{"formula": "thermal ALD of Mo on Mo(110) from Mo(N(CH3)2)4, then O3", "case": "doses: 10 Pa for 2 s then 100 Pa for 10 s, with 5 s purges", "xc": "a mean-field microkinetic model on RPBE//rev-vdW-DF2 (worse than guessing on published processes)", "remark": "this model missed its lab check; the model has no sink for the precursor's carbon, so any that stays limits growth; saturation is unsure, as dense layers rebuild the surface; no growth of Mo, with solid Mo4O11 favoured; that may be false, as this functional puts deposition too far uphill", "net Mo growth per cycle at 100 °C [atoms/nm²]": 0.00, "net Mo growth per cycle at 200 °C [atoms/nm²]": 0.00, "net Mo growth per cycle at 300 °C [atoms/nm²]": 0.00, "net Mo growth per cycle at 400 °C [atoms/nm²]": 0.00}
{"formula": "amorphous mixed oxide of indium, gallium and zinc in the atomic proportions 10:1:1", "case": "O atom (bonded to 4 In at 2.10 to 2.35 Å), defect-free, quenched sample 3", "xc": "DFT-r2SCAN", "remark": "such values missed their lab check; a learned potential made the glass", "¹⁷O NMR quadrupolar coupling parameter C_Q [MHz]": -2.42, "EFG asymmetry parameter η": 0.87}